compound	system	method	remark	hole Schottky barrier height at the metal/oxide interface [eV]
a stack of amorphous HfO2 between W(110) electrodes	interface 1	LAK	one small model of the interface; the same calculation in HSE06 failed its lab check on electron barriers	3.30
amorphous ZrO2 film with Pt(111) top and bottom electrodes	interface number 2	LAK	one small model of the interface; run without spin; the same calculation in HSE06 failed its lab check on electron barriers	1.50
amorphous Ta2O5 film with TiN(001) top and bottom electrodes	interface number 1	HSE06	one small model of the interface; this method failed its lab check on electron barriers	4.25
amorphous ZrO2 layer between (001)-oriented TiN electrodes with an added O coverage of 5.2 nm⁻²	interface number 1	PBEsol	one small model of the interface; the same calculation in HSE06 failed its lab check on electron barriers	1.93
stack of monoclinic HfO2(010) between TiN(001) electrodes	interface number 1	PBEsol	one small model of the interface; the same calculation in HSE06 failed its lab check on electron barriers	3.33